First-principles data

DFT (PBEsol) predicts that BeIn2SnAs2P2 in C2 (at 3 GPa) has a lowest optical phonon at the zone centre (negative if imaginary) of 63.38 cm⁻¹. MACE-MPA-0 (machine-learned potential) predicts that Sc2FeRuIn2 in Amm2 (+3.6% uniaxial strain along [100], other dimensions held) has an energy relative to the unstrained cell of 13.26 meV/atom and a uniaxial stress, positive in tension of 6.150 GPa. DFT (PBEsol) gives InTlCaBr4 in Cm a mean electronic relative permittivity of 4.382 and a long-wavelength refractive index (mean over directions) of 2.093. r2SCAN+D3(BJ)-ATM predicts that AlInCdSe3Te in P1 has a hole mass (harmonic mean over directions) of 0.352 m_e. HISS+SOC gives 312 MAX phase Ti3C2Ge (ε_biax = +0.8% in the (0001) plane) a density of states within about 0.4 eV of the Fermi level of 0.254 states/eV per atom. DFT (r2SCAN) gives Lu2AgSn in Fm-3m a calculated band gap of 0.00 eV. r2SCAN+rVV10 predicts that CuAuCaGe2 in I-4m2 has a formation energy of -0.43 eV/atom. In experiments on CdGeAs2 (I-42d), a = 5.943, c = 11.217 Å (chalcopyrite, 298 K) and the density is 5.6 g/cm³ (chalcopyrite, 298 K, crystalline). DFT (r2SCAN) predicts that chalcopyrite CdGeAs2 in I-42d has a lattice constant a of 5.981 Å, a lattice constant c of 11.30 Å, a density of 5.504 g/cm³, a mean distance to the nearest neighbour of 2.496 Å, a shortest distance from Ge to its first shell of neighbours of 2.446 Å and a longest distance from Ge to its first shell of neighbours of 2.446 Å. DFT (LDA) predicts that Ni2InSn in P-6m2 has a volume of 16.4 Å³/atom. DFT (PBEsol) predicts that ZnSnMg4O6 in C2/m has a formation energy of -2.10 eV/atom. DFT (PBEsol) gives zinc metavanadate in C2 (ε_biax = -0.75% in the (100) plane) a lowest optical phonon at the zone centre (negative if imaginary) of 44.59 cm⁻¹, a mean electronic relative permittivity of 4.741 and a long-wavelength refractive index (mean over directions) of 2.178. DFT (PBEsol) gives Cd3BeSeTe3 in Amm2 (remark: doubtful) a static dielectric constant of 11.1. DFT (r2SCAN) gives NbHfAsP in P-6m2 (with the lattice vectors of HfZrAsP) a mean distance to the nearest neighbour of 2.609 Å and a mean distance from the Nb site to its 6 nearest neighbours of 2.656 Å. optB86b-vdW gives Sn3PdSr in Fmm2 a density of states within about 0.4 eV of the Fermi level of 0.350 states/eV per atom. hybrid DFT (HSE06) predicts that MnCo in Pm-3m (remark: doubtful) has a volume of 14.0 Å³/atom. PET-MAD-S 1.6 (machine-learned potential) predicts that ordered HgS0.5Se0.5 in P-4m2 has a volume of 27.9 Å³/atom. DFT (PBEsol) predicts that Ga4Pb3CdO10 in P1 has a calculated band gap of 2.11 eV. When unstrained C (diamond, Fd-3m) is measured, the band gap is 5.45 eV. SCAN+rVV10 gives carbon in R-3m (ε_[0001] = +2.4%, uniaxial) a calculated band gap of 0.00 eV. PET-MAD-S 1.6 (machine-learned potential) gives Al2RuTi in F-43m (ε_biax = -1.2% in the (001) plane) an energy relative to the unstrained cell of 1.538 meV/atom and a mean in-plane stress, positive in tension of -1.424 GPa. mBJ predicts that ZnIn2SnN4 in I-4 has a mean electron effective mass of 0.10 m_e. hybrid DFT (HSE06) gives GaCo2Sr2Ge in P4mm (remark: doubtful: a missing or small moment may come from starting with too little spin, or none) an elastic constant C33 of 20.82 GPa and an elastic constant C44 of 17.14 GPa. HLE16 gives ordered AlPSe0.5S2.5 in Cm (remark: doubtful) a hole mass (harmonic mean over directions) of 0.676 m_e. PET-OMat-S (machine-learned potential) predicts that Mg4RbP2As in P4/mmm has a lowest optical phonon at the zone centre (negative if imaginary) of 32.89 cm⁻¹, a mean lattice thermal conductivity at 300 K of 2.275 W/(m K), a lattice thermal conductivity across the c axis at 300 K of 3.157 W/(m K), a lattice thermal conductivity along the c axis at 300 K of 0.510 W/(m K) and a mean lattice thermal conductivity at 300 K with a single isotope of each element of 2.323 W/(m K). DD-r2SCANH+SOC predicts that caesium peroxide in Cmce has a calculated smallest direct gap of 4.828 eV.